DFT results

- InBi$_{2}$Te in R$\bar{3}$m: r²SCAN+rVV10 fraction of incident solar radiation absorbed by a flat surface 10 %, plasmonic quality factor −ε$_{1}$/ε$_{2}$ at 532 nm 3.00, reflectance at 532 nm 87 %, visible light transmittance of a film 10 nm thick 26 %